Simulation summary

When solid Cr(C10H15N)(CO)3 (C10H15N has SMILES CC(c1ccccc1)N(C)C) (crystalline molecular solid of P212121 symmetry, 4 formula units per primitive unit cell) is calculated with rev-vdW-DF2 (remark: this method missed its lab check on differences between like compounds), the zero-point contribution to ΔH_sub is -4.1 kJ mol⁻¹. When solid Pt(C8H8NO)2 (C8H8NO has SMILES CC([O-])=Cc1ccccn1) (molecular crystal, space group P21/c, 2 formula units per primitive cell, hypothetical packing copied from the Pd analogue) is calculated with rev-vdW-DF2 (remark: this method missed its lab check on differences between like compounds), the zero-point contribution to ΔH_sub is -3.0 kJ mol⁻¹. We ran rev-vdW-DF2 on solid Sn(tBu)2(OAc)2 (crystalline molecular solid, P21/c symmetry, primitive-cell Z = 4) (remark: this method missed its lab check on differences between like compounds) and found that its zero-point contribution to ΔH_sub is -4.8 kJ mol⁻¹.